* triclinic RbSeO$_4$ in P$\bar{1}$: HSE06+BSE lowest direct exciton binding energy 3.212 eV, optical gap (lowest bright exciton) 4.110 eV
* KPF6 in R-3, +3.6% shear strain between [0001] and [11-20]: GLLB-SC electron effective mass 0.77 m0
* beta-acetonitrile (C$_2$H$_3$N) in Cmc2$_1$, under an applied pressure of 4 GPa: GW (G0W0@HSE06) computed lowest direct band-gap energy E$_{dir}$ 10.39 eV
* hexagonal Co$_6$HfGe$_4$ in P$\bar{6}$m2: GGA-PBEsol mean density of states in a window of roughly ±0.4 eV centred on E$_F$ 0.782 states/eV per atom, Hill shear modulus 86.49 GPa, isotropic Young's modulus in the Voigt–Reuss–Hill (VRH) scheme 228.0 GPa, elastic constant C$_{11}$ 310.8 GPa, elastic constant C$_{12}$ 150.5 GPa, elastic constant C$_{13}$ 164.3 GPa
* orthorhombic cesium lead bromide in Pnma, ε$_{biax}$ = -0.5% in the (010) plane: GGA-PBEsol computed lowest direct band-gap energy E$_{dir}$ 2.812 eV
* Ni3AgCuGa3 in Pmm2, -0.75% biaxial strain in the (100) plane: SG4 computed band gap 0.00 eV
* LiLaO2 in R-3m: HSE06 computed band gap 5.45 eV
* trigonal ordered W$_{0.5}$Mo$_{0.5}$S$_{0.25}$Se$_{1.75}$ in P3m1, +1.5% (0001) biaxial strain, out-of-plane dimension fixed: GLLB-SC directional harmonic mean hole mass ⟨1/m$_h$*⟩⁻¹ 1.192 m0
* rhombohedral AgIn$_2$Br$_7$ in R$\bar{3}$m: vdW-DF-cx volume 29.4 Å³/atom
* tetragonal KAu$_2$P in I$\bar{4}$2d: LDA directional harmonic mean hole mass ⟨1/m$_h$*⟩⁻¹ 0.263 m0
* tetragonal GdNi$_2$P$_2$ in I4/mmm, uniaxial strain ε = +0.8% along [100]: GGA-PBEsol mean density of states in a window of roughly ±0.2 eV centred on E$_F$ 0.342 states/eV per atom, degree of spin polarisation around E$_F$ -2.64 %, maximum site-projected spin moment 6.750 Bohr magnetons, E$_{strained}$ − E$_{unstrained}$ 0.614 meV atom⁻¹, uniaxial stress (tension positive) 1.859 GPa
* LiH2I in P21/m: rev-vdW-DF2 volume 20.2 Å³/atom
* orthorhombic Hf$_2$Zr$_4$RuSn$_2$ in Amm2: HISS mean density of states in a window of roughly ±0.2 eV centred on E$_F$ 0.659 states/eV per atom
* tetragonal BeCN$_2$ in I$\bar{4}$2d: PBE0-1/3 computed lowest direct band-gap energy E$_{dir}$ 7.425 eV
* tetragonal Co$_2$AgCu$_2$ in I4mm: PET-OMat-S (machine-learned potential) bulk modulus B 137 GPa
* WNbSeTe3 in P3m1, +2.25% shear strain between [1-100] and [11-20]: LDA mean density of states in a window of roughly ±0.4 eV centred on E$_F$ 0.492 states/eV per atom
* trigonal Ge$_5$SnS$_5$Se in P3m1, ε$_{biax}$ = -4.5% in the (10$\bar{1}$0) plane: GGA-PBEsol (remark: doubtful: the cells may differ in a second way, such as a distortion that only some of them made, so their differences needn't come from the stated change) E$_{strained}$ − E$_{unstrained}$ 20.75 meV atom⁻¹, ⟨σ$_∥$⟩ (tension positive) -4.433 GPa
* tetragonal ordered Mo$_{0.5}$W$_{0.5}$O$_3$ in P4mm, ε$_{biax}$ = -1% in the (001) plane: GGA-PBEsol computed lowest direct band-gap energy E$_{dir}$ 0.147 eV
* MoP in P-6m2, -2% biaxial strain in the (11-20) plane: MS1 mean density of states in a window of roughly ±0.2 eV centred on E$_F$ 0.381 states/eV per atom, average electron speed at the Fermi level 6.308 10⁵ m/s, E$_{strained}$ − E$_{unstrained}$ 17.88 meV atom⁻¹, ⟨σ$_∥$⟩ (tension positive) -9.886 GPa
* hexagonal NbPtAl in P$\bar{6}$2m, at the lattice parameters of NbPtIn: optPBE-vdW mean density of states in a window of roughly ±0.2 eV centred on E$_F$ 0.825 states/eV per atom
* cubic BaGaO$_3$ in Pm$\bar{3}$m: r²SCAN volume 12.9 Å³/atom
* fcc argon in Fm$\bar{3}$m: vdW-DF3-opt2 volume 35.3 Å³/atom
* monoclinic CoCu$_5$ in P2/m: MACE-MPA-0 (machine-learned potential) bulk modulus B 139 GPa
* tetragonal yttrium platinum borocarbide in I4/mmm, uniaxial strain ε = +1% along [001]: r2SCAN+SOC volume 12.9 Å³/atom